DFT results

P_Te (site 3 of 3) in trigonal Hf2TiSe3Te3 (space group P3m1) (sublattice concentration 1/12) was studied in r2SCAN+D3(BJ), where its density of states within about 0.4 eV of the Fermi level equals 0.195 states/eV per atom.
Within DFT-PBEsol, neutral v_V (next to 4 V and 4 W) in cubic V3W (space group Fm-3m) (32-atom supercell) is found to have a density of states within about 0.4 eV of the Fermi level of 1.269 states/eV per atom.
Within DFT-HSE06, Fe_Bi (9-fold site) in tetragonal La7Bi3N2 (space group I4/mmm) (sublattice concentration 1/6) is found to have a density of states within about 0.4 eV of the Fermi level of 0.526 states/eV per atom.
Within BEEF-vdW, neutral V_O (3-fold site) in rhombohedral ScBiRu2O6 (space group R3) (30-atom supercell) (remark: doubtful: the average over energy may be far from the value at the Fermi level itself, and can even change the other way) is found to have a density of states within about 0.4 eV of the Fermi level of 0.711 states/eV per atom.
Within DFT-PBEsol, monoclinic Li3LaAg4 (space group C2/m) is found to have a density of states within about 0.4 eV of the Fermi level of 0.443 states/eV per atom.
Within WC, trigonal Au3Ag5In4 (space group P3m1) is found to have a density of states within about 0.4 eV of the Fermi level of 0.297 states/eV per atom.
Within DFT-r2SCAN, neutral V_Mg (site 1 of 4) in tetragonal Mg9In2Al (space group P4/mmm) (48-atom supercell) is found to have a density of states within about 0.4 eV of the Fermi level of 0.392 states/eV per atom.
hexagonal FeCo7 (space group P-6m2) was studied in DFT-HSE06, where its density of states within about 0.4 eV of the Fermi level equals 0.457 states/eV per atom, its spin polarisation near the Fermi level equals -54.69 % and its largest spin moment on one atom equals 3.090 μB.
Within DFT-PBEsol, Pt_Fe in CsCl-type iron monoaluminide (12.5% Pt doping) is found to have a density of states within about 0.4 eV of the Fermi level of 0.941 states/eV per atom, a spin polarisation near the Fermi level of -54.89 %, a net spin moment of the cell of 4.253 μB and a largest spin moment on one atom of 0.733 μB.
Within DFT-r2SCAN, Ag_Pt (site 3 of 3) in monoclinic IrPt3Si4 (space group Pm) (8.33% Ag doping) is found to have a density of states within about 0.4 eV of the Fermi level of 0.220 states/eV per atom.
Within TM, Zr4AuAg (space group P4/mmm) is found to have a density of states within about 0.4 eV of the Fermi level of 0.726 states/eV per atom.
cubic Y2FeGa6 (space group Fm-3m) was studied in DFT-r2SCAN, where its density of states within about 0.4 eV of the Fermi level equals 0.371 states/eV per atom, its spin polarisation near the Fermi level equals -28.85 %, its largest spin moment on one atom equals 2.391 μB and its orbital moment of the most magnetic element equals 0.062 μB.
Within DFT-PBEsol, Os substituting for Ir (site 2 of 2) in Mg3IrO6 (space group R-3) (1 in 4) (remark: not the ground state; doubtful: two programs disagree under PBEsol) is found to have a density of states within about 0.4 eV of the Fermi level of 0.360 states/eV per atom, a spin polarisation near the Fermi level of -35.45 %, a net spin moment of the cell of 6.994 μB and a largest spin moment on one atom of 1.197 μB.
trigonal Ti3VC2P2 (space group P3m1) was studied in r2SCAN+rVV10, where its density of states within about 0.4 eV of the Fermi level equals 0.434 states/eV per atom.
Within r2SCAN-L, tetragonal Pd2AuIn (space group P4/mmm) is found to have a density of states within about 0.4 eV of the Fermi level of 0.219 states/eV per atom.
Within r2SCAN+SOC, neutral Pt_In in tetragonal Pt9ZnIn2 (space group P4/mmm) (24-atom supercell) is found to have a density of states within about 0.4 eV of the Fermi level of 0.812 states/eV per atom.
Within SCAN, TaNbC2 (space group R3m) is found to have a density of states within about 0.4 eV of the Fermi level of 0.121 states/eV per atom.
Neutral V_Si (site 3 of 3) in trigonal CoSi4 (space group P3_121) (30-atom supercell) was studied in DFT-HSE06 (remark: doubtful: the average over energy may be far from the value at the Fermi level itself, and can even change the other way), where its density of states within about 0.4 eV of the Fermi level equals 0.191 states/eV per atom.
monoclinic Mg8YAg4 (space group C2/m) was studied in DFT-PBEsol, where its density of states within about 0.4 eV of the Fermi level equals 0.492 states/eV per atom.
Cl_S (4-fold site) in hexagonal trivanadium tetrasulfide (V3S4) (space group P6_3/m) (sublattice concentration 1/16) was studied in optB88-vdW, where its density of states within about 0.4 eV of the Fermi level equals 0.531 states/eV per atom.
Sr_Y in cubic LaYOs4 (space group F-43m) (sublattice concentration 1/4) was studied in AM05, where its density of states within about 0.4 eV of the Fermi level equals 1.113 states/eV per atom.
Within DFT-r2SCAN, Ni_Ir in tetragonal RuIr (space group I4_1/amd) (sublattice concentration 1/16) is found to have a density of states within about 0.4 eV of the Fermi level of 0.978 states/eV per atom.
Within vdW-DF-cx, hexagonal ordered Ta0.5Nb0.5VN2 (space group P-6m2) is found to have a density of states within about 0.4 eV of the Fermi level of 0.321 states/eV per atom.
Within DFT (LDA), neutral V_Al (site 2 of 2) in monoclinic Zn3Al2Sn3N8 (space group Pm) (32-atom supercell) is found to have a density of states within about 0.4 eV of the Fermi level of 0.252 states/eV per atom.
RuB (space group P-6m2) was studied in SCAN+rVV10, where its density of states within about 0.4 eV of the Fermi level equals 0.263 states/eV per atom.
Cd_Ti in L12 titanium trialuminide (space group Pm-3m) (sublattice concentration 1/8) was studied in DFT-HSE06, where its density of states within about 0.4 eV of the Fermi level equals 0.410 states/eV per atom.
hexagonal ordered Sc2CS0.5Se0.5 (space group P-6m2) was studied in N12, where its density of states within about 0.4 eV of the Fermi level equals 0.120 states/eV per atom.
Within DFT-PBEsol, a neutral Bi vacancy in BaAgBi (space group P-6m2) (24-atom cell) is found to have a density of states within about 0.4 eV of the Fermi level of 0.359 states/eV per atom.
Sc_Y in monoclinic La2YSnN (space group P2/m) (sublattice concentration 1/6) was studied in DFT-PBEsol, where its density of states within about 0.4 eV of the Fermi level equals 0.719 states/eV per atom.
monoclinic Ag2IrCu21 (space group P2/m) was studied in DFT (LDA), where its density of states within about 0.4 eV of the Fermi level equals 0.323 states/eV per atom.
Within SCAN, tetragonal Sc4BiTe2Se (space group I4/mmm) is found to have a density of states within about 0.4 eV of the Fermi level of 0.626 states/eV per atom.
Pb substituting for In in Pd7In (space group Fm-3m) (1 in 4) was studied in DFT (LDA), where its density of states within about 0.4 eV of the Fermi level equals 1.142 states/eV per atom.